First-principles data

BAs (space group F-43m) doped with 5.7×10²⁰ cm⁻³ Ge occupying 1.56% of the As sublattice, periodic array of neutral dopants, at the undoped r2SCAN lattice, site symmetry -43m by r2SCAN (remark: not checked against measurements) => interatomic distance from Ge averaged over its first nearest neighbors (1NN) 2.075 Å, deviation of the germanium position from the ideal site 0.00 Å, mean nearest-neighbour distance at the substitution site in the pristine host 2.072 Å
cleavage of H₂O* into OH* and H* on Al/Cu-terminated η2-CuAl(001) (setting with b shortest and a longest) by harmonic transition-state theory on rev-vdW-DF2 (remark: this method missed its lab check on barriers) => log10 of the forward rate constant in s⁻¹ at 200 °C 9.9, log10 of the forward rate constant in s⁻¹ at 300 °C 10.4, log10 of the forward rate constant in s⁻¹ at 400 °C 10.7, 300 °C reverse rate constant per site at unit coverages, log10(k/s⁻¹) 2.0, log10 γ at 300 °C, γ = reaction probability per gas-surface collision 0.0
α-In₂Se₃-type monolayer of Al₂S₂Se (S-Al-S-Al-Se from the bottom), the polar form is the one with its fourfold metal below, uniform polarization reversal at fixed lattice, starting with the fourfold metal below and sixfold above, s is the path length over all atoms by r2SCAN+rVV10 (remark: not checked against measurements) => height of the middle anion above the metals' mean at s = 4.45 Å -0.33 Å
surface reaction CH₄* → CH₃* + H* over θ-CuAl₂(101) (Al/Cu termination) by harmonic transition-state theory on rev-vdW-DF2 (remark: this method missed its lab check on barriers) => log10 of the forward rate constant in s⁻¹ at 200 °C -5.1, log10 of the forward rate constant in s⁻¹ at 300 °C -2.4, log10 of the forward rate constant in s⁻¹ at 400 °C -0.5, 300 °C reverse rate constant per site at unit coverages, log10(k/s⁻¹) 0.4, log10 γ at 300 °C, γ = reaction probability per gas-surface collision -13.7
amorphous Ga₂O₃, O atom (bonded to 3 Ga; 2.90 Å from the defect) at an O vacancy (charge +2; the missing O was bonded to 3 Ga; nearest metals Ga at 1.7 Å, Ga at 2.1 Å, Ga at 2.8 Å, Ga at 3.1 Å and Ga at 3.6 Å) by LAK on r2SCAN geometries (remark: such values missed their lab check; a learned potential made the glass; includes a lasting rearrangement of the glass) => ¹⁷O C_Q 4.09 MHz
Ge(100)-(2×1), with one H on each dimer atom, reaction Ge-H* + Ti(OiPr)4 → Ge-OiPr* + TiH(OiPr)3 (ligand's swap with surface hydrogen), 1.28 nm² cell by ωB97M-V//r2SCAN+rVV10 (remark: not checked against measurements) => reactant adsorption energy (negative if bound) -0.93 eV, reaction energy from separated reactants to separated products 1.23 eV, E(separated products, best site found) − E(separated reactants) 1.09 eV, reaction energy ΔE, separated reactants → adsorbed products (before desorption) 0.12 eV, E_des of the gaseous product 1.11 eV
bare ruthenium (0001) substrate, band of the symmetric W-F stretch of F bonded to Ru and W (one mode per cell) at the reacting site after the step WF5* → WF4* + F* (earlier: WF6 dissociates at its bond to F), 1.0 nm² cell by PBEsol (remark: such values missed their lab check in r2SCAN+rVV10; the product may have lower forms) => harm. freq. 545 cm^-1
bare tungsten (110) substrate, band of the umbrella of CH3 bonded to Si (one mode per cell) at the reacting site after the step SiMe3(NMe2) → SiMe3* + NMe2*, 1.1 nm² cell by PBEsol (remark: not checked against measurements; the product may have lower forms) => integrated IR absorption intensity per cell, polarised along the surface normal 1.6 km/mol